Calculated properties

With WC, we obtain for Cr3RuAl4 [P4/mmm] a density of states within about 0.2 eV of the Fermi energy of 0.533 states/eV per atom, a spin polarization near EF of -35.18 % and a maximum atom-resolved spin moment of 2.672 μB.